DFT results

B2 IrAl in Pm-3m; LDA; density of electronic states g(E) within roughly 0.4 eV on either side of the Fermi level: 0.374 states/eV per atom
Bi1 Pd1 Ti6 in Pm-3, Sb dopant on a Bi site (Sb_Bi), 1 in 4; r²SCAN; density of electronic states g(E) within roughly 0.4 eV on either side of the Fermi level: 1.032 states/eV per atom
Nb1 S2 Se2 Sn1 in P-3m1, neutral S on the Se site (S_Se), 24-atom cell; HSE06+D3(BJ); density of electronic states g(E) within roughly 0.4 eV on either side of the Fermi level: 0.253 states/eV per atom
Co7 Ni5 in Pmm2, neutral Ni vacancy (V_Ni) (next to 5 Co and 7 Ni), 36-atom cell; r²SCAN; density of electronic states g(E) within roughly 0.4 eV on either side of the Fermi level: 0.965 states/eV per atom; spin polarization P close to the Fermi level: -73.83 %; net magnetic moment of the simulation cell (spin only): 47.95 μ_B; largest single-site spin moment (m_max): 1.952 μ_B
Au4 Ba2 Ga3 Zn1 in C222, Al dopant on a Ga site (Al_Ga) (4-fold site), 1 in 9; HSE06; density of electronic states g(E) within roughly 0.4 eV on either side of the Fermi level: 0.458 states/eV per atom
S2 Se2 Sn1 W1, Te dopant on a Se site (Te_Se) (2-fold site) in a sheet, 8.33% Te; BEEF-vdW; density of electronic states g(E) within roughly 0.4 eV on either side of the Fermi level: 0.381 states/eV per atom
Ag11 Ca1 Zn1 in P-1, neutral Zn on the Ag site (Zn_Ag) (next to 12 Ag, 1 Ca and 1 Zn), 26-atom cell; HSE06; density of electronic states g(E) within roughly 0.4 eV on either side of the Fermi level: 0.278 states/eV per atom
In1 Ir1 Rh1 Zr1 in I-4m2, neutral Ir vacancy (V_Ir), 32-atom cell; BEEF-vdW; density of electronic states g(E) within roughly 0.4 eV on either side of the Fermi level: 0.381 states/eV per atom
W1 Zn6 in Fm-3m, neutral W vacancy (V_W), 28-atom cell; LDA; density of electronic states g(E) within roughly 0.4 eV on either side of the Fermi level: 0.284 states/eV per atom
NbIr4Al5 in P4/mmm, Ge substituting for Al (site 3 of 3), 1 in 20; OFR2; density of electronic states g(E) within roughly 0.4 eV on either side of the Fermi level: 0.348 states/eV per atom
Mo1 N1 Ta1 in P4/nmm, Mn dopant on a Ta site (Mn_Ta), 1 in 8; r²SCAN; density of electronic states g(E) within roughly 0.4 eV on either side of the Fermi level: 0.281 states/eV per atom; spin polarization P close to the Fermi level: 10.26 %; net magnetic moment of the simulation cell (spin only): 4.205 μ_B; largest single-site spin moment (m_max): 3.980 μ_B
Fe3 Mn1 Si4 in R3, Mo dopant on a Fe site (Mo_Fe), 1 in 12; BEEF-vdW; density of electronic states g(E) within roughly 0.4 eV on either side of the Fermi level: 0.817 states/eV per atom; spin polarization P close to the Fermi level: -2.28 %; net magnetic moment of the simulation cell (spin only): 0.801 μ_B; largest single-site spin moment (m_max): 0.325 μ_B
Ag1 C2 Nb4 Sn1 in P-6m2, neutral native Sn interstitial (Sn_i), 32-atom cell; v2-sregTM; density of electronic states g(E) within roughly 0.4 eV on either side of the Fermi level: 0.462 states/eV per atom
Ge1 La1 Se1 Y1 in R3m, P dopant on a Ge site (P_Ge), 1 in 7; HSE06 (remark: doubtful: the average over energy may be far from the value at the Fermi level itself, and can even change the other way); density of electronic states g(E) within roughly 0.4 eV on either side of the Fermi level: 0.137 states/eV per atom
Ag1 Na1 O7 Te2 in Imma; LDA; density of electronic states g(E) within roughly 0.4 eV on either side of the Fermi level: 0.222 states/eV per atom
La3Y5S8 in R-3m, neutral H interstitial, 32-atom cell; PBEsol; density of electronic states g(E) within roughly 0.4 eV on either side of the Fermi level: 0.456 states/eV per atom